DFT results

Q: What does DFT (PBEsol) give for an atomically thin sheet of RhO2 (rhodium(IV) oxide)?
A: The electron work function is 6.88 eV.

Q: What does DFT (PBEsol) give for an atomically thin sheet of LiS4Br?
A: The electron work function is 5.52 eV.

Task: estimate the WC result for a sheet of VS2.
Answer: electron work function 5.49 eV

Q: What does revPBE give for an atomically thin sheet of NiSBr (uniaxial ε = +3% along the shortest lattice translation)?
A: The electron work function is 5.38 eV.

Q: What does optB86b-vdW give for an atomically thin sheet of Sn2WCrS8 (in-plane strain: +1.5%, biaxial) (remark: doubtful)?
A: The electron work function is 3.95 eV.

Q: What does DFT (PBEsol) give for an atomically thin sheet of ZrSSe (at the lattice parameters of TiSSe) (remark: doubtful)?
A: The electron work function is 5.49 eV.

Q: What does revTPSS give for a sheet of HfMoS4 (+2.25% biaxial strain in its plane)?
A: The electron work function is 6.28 eV.

Q: What does PW91 give for an atomically thin sheet of BiInTe3?
A: The electron work function is 4.77 eV.

Task: estimate the MS2 result for an atomically thin sheet of MoReS4 (εyy = +1%, other strain components zero, y in-plane and ⊥ shortest lattice vector).
Answer: electron work function 4.64 eV

Q: What does DFT (PBEsol) give for an atomically thin sheet of NbS2 (niobium disulphide) (in-plane strain: +1.5%, biaxial)?
A: The electron work function is 6.14 eV.

Q: What does DFT (PBEsol) give for an atomically thin sheet of HfSnSeS3 (uniaxial ε = -1% along the shortest lattice translation)?
A: The electron work function is 6.11 eV.

Q: What does revPBE give for an atomically thin sheet of VTe2 (vanadium(IV) telluride)?
A: The electron work function is 4.42 eV.

Q: What does DFT (PBEsol) give for an atomically thin sheet of HfVS4 (in-plane strain: +4%, biaxial)?
A: The electron work function is 6.00 eV.

Q: What does DFT-LDA give for a sheet of ReW3Se6Te2 (remark: doubtful)?
A: The electron work function is 4.15 eV.

Q: What does DFT (PBE) give for an atomically thin sheet of WPI (in-plane strain: -3%, biaxial) (remark: doubtful)?
A: The electron work function is 2.97 eV.

Q: What does DFT (PBEsol) give for an atomically thin sheet of Hf3ZrSe7Te (remark: doubtful)?
A: The electron work function is 5.04 eV.